Calculated properties

Q: What does SevenNet-l3i5 (machine-learned potential) give for intermetallic Ru2CuAl3 in Cmmm?
A: The volume is 13.4 Å³/atom.

Q: What does optB86b-vdW give for Ge2 S3 in C2/m?
A: The formation energy is -0.39 eV/atom.

Q: What does r²SCAN give for BeZnTe2 in Pmc21?
A: The hole mass (harmonic mean over directions) is 0.353 m_e and the energy relative to the P-4m2 structure is -0.56 meV/atom.

Task: estimate the r²SCAN result for AlNbO4 in Cmmm.
Answer: mean electronic relative permittivity 4.705 and long-wavelength refractive index (mean over directions) 2.169

Q: What does DFT-LDA give for intermetallic CoAl2 in P4/mmm?
A: The density of states within about 0.4 eV of the Fermi level is 0.438 states/eV per atom, the shear modulus (Hill average) is 81.83 GPa, the Young's modulus (Hill average) is 205.2 GPa, the highest zone-centre vibration of the computed cell is 427.4 cm⁻¹, the Poisson's ratio (Hill average) is 0.254 and the longitudinal speed of sound in a polycrystal is 7.516 km/s.

Q: What does r²SCAN give for ordered Rb0.8Li0.2I in R-3m?
A: The volume is 45.5 Å³/atom.

Q: What does GGA-PBEsol give for intermetallic BaZn in Pm-3m?
A: The resistivity at 300 K is 23.7 μΩ cm.

Q: What does HSE give for hafnium vanadium carbide (HfV3C4) in Pmm2?
A: The density of states within about 0.2 eV of the Fermi level is 0.341 states/eV per atom.